First-principles data

Q: What does r2SCAN molecular dynamics give for the Ga primary knock-on atom (PKA) in cubic GaSb (F-43m) (PKA bonded to 4 Sb, 144-atom supercell, T = 0 K, recoil about 3° off [111] and 3° from the direction to a bonded neighbor, impact parameter 0.1 Å with the Sb atom 2.6 Å ahead, single trajectory at a PKA energy of 14.3 eV)?
A: The number of vacant Ga sites left is 1, the number of vacant Sb sites left is 0.00, the number of atoms left out of place (interstitial, shifted or on another element's site) is 1, the number of atoms that took a like atom's site is 0.00 and the final distance of the struck atom from its site is 5.2 Å.